DFT results

BaAu₂InBi [I-4m2] | r²SCAN+rVV10 | NN Au–Au separation 2.71 Å | shortest Au–Bi distance 2.90 Å | shortest Au–In distance 2.90 Å | shortest Ba–Au distance 3.62 Å
Cs₂Lu₂Sb₂S [I4/mmm] | r²SCAN+rVV10 | shortest Lu–S distance 2.55 Å | shortest Lu–Sb distance 3.21 Å | shortest Cs–S distance 3.52 Å
Li₂PuO₄ [Pnma] | DFT (r2SCAN) | shortest Pu–O distance 1.87 Å | shortest Li–O distance 1.89 Å
Sc₃TaAl₈ [R3m] | DFT (r2SCAN) | NN Al–Al separation 2.60 Å | shortest Sc–Al distance 3.03 Å | shortest Ta–Al distance 3.05 Å